Computed values

With BEEF-vdW on rescaled rev-vdW-DF2 geometries, we obtain for outward hopping of N at the Si termination of IrSi(011) (axes b < a < c, 1.3 N atoms/nm², from its most stable site 2.15 to 4.3 Å deep to that up to 2.15 Å deep) (remark: not checked against measurements; a whole plane shifted sideways, so it may depend on the slab's size) an overall energy barrier without zero-point correction of 1.23 eV.